First-principles data

| Compound | Case | Functional | Remark | log10 of an upper bound on the high-pressure rate constant in s⁻¹ at 200 °C | log10 of an upper bound on the high-pressure rate constant in s⁻¹ at 300 °C | log10 of an upper bound on the high-pressure rate constant in s⁻¹ at 400 °C |
|---|---|---|---|---|---|---|
| gas-phase reaction SnF4(SMe2) → SnF4 + Me2S | - | a collision-limit estimate on PBE0-D3(BJ) | not checked against measurements | 7.0 | 8.9 | 10.2 |
| gas-phase reaction Sr(tfac)2 → Sr(tfac) + tfac | tfac: trifluoroacetylacetonato | a collision-limit estimate on ωB97M(2)//PBE0-D3(BJ) | not checked against measurements | -35.4 | -25.6 | -18.7 |
| gas-phase reaction [ZnCl(NMe2)]2 → 2 ZnCl(NMe2) | - | a collision-limit estimate on ωB97M-V//PBE0-D3(BJ) | not checked against measurements | 0.9 | 4.2 | 6.4 |
| gas-phase reaction MnCp(CO)2(N2) → MnCp(CO)2 + N2 | - | a collision-limit estimate on CCSD(T)//PBE0-D3(BJ) | not checked against measurements; a ground state's spin is unsure | 6.0 | 8.2 | 9.7 |
| gas-phase reaction Ag(hfac)(PH3) → Ag(hfac) + PH3 | hfac: hexafluoroacetylacetonato | a collision-limit estimate on ωB97M(2)//PBE0-D3(BJ) | not checked against measurements | 3.0 | 5.4 | 7.0 |
| the gas-phase reaction Zr(CF3)(NMe2)3 → Zr(CF3)(NMe2)2 + NMe2 | - | a collision-limit estimate on ωB97M(2)//PBE0-D3(BJ) | not checked against measurements; a species has a lower, rearranged form | -22.6 | -15.1 | -9.8 |
| gas-phase reaction [BH2Br]2 → 2 BH2Br | - | a collision-limit estimate on PBE0-D3(BJ) | not checked against measurements | 5.7 | 7.9 | 9.4 |
| gas-phase reaction SbPh3 → SbPh2 + Ph | - | a collision-limit estimate on PBE0-D3(BJ) | not checked against measurements | -10.7 | -5.3 | -1.5 |